With r²SCAN, we obtain for HfNi4Pt in No. 216 a magnetic moment per atom of 0.2 Bohr magnetons per atom.

With r2SCAN+rVV10, we obtain for BaMg2As2 in No. 70 a main component Vzz of the EFG tensor at Ba of 8.57 ×10²¹ V/m², an asymmetry parameter η of the Ba EFG tensor of 0.85, a magnitude of CQ(Ba) of 48.9 MHz, a highest-frequency Ba NQR line of 27.2 MHz, a main component Vzz of the EFG tensor at Mg of -0.56 ×10²¹ V/m² and an asymmetry parameter η of the Mg EFG tensor of 0.65.

With r²SCAN, we obtain for Y2RuGa2 in No. 12 a minimum Ru–Ga interatomic distance of 2.48 Å, a Ga–Ga nearest-neighbor distance of 2.59 Å, a minimum Y–Ga interatomic distance of 2.98 Å and a minimum Y–Ru interatomic distance of 3.01 Å.

Calculations on Gd3Rh2Ag in No. 123 with r²SCAN yield an absorptive part of the interband relative permittivity at 0.5 eV of 51, an absorptive part of the interband relative permittivity at 0.75 eV of 39, an absorptive part of the interband relative permittivity at 1 eV of 29, an absorptive part of the interband relative permittivity at 1.25 eV of 23, an absorptive part of the interband relative permittivity at 1.5 eV of 16 and an absorptive part of the interband relative permittivity at 2 eV of 12.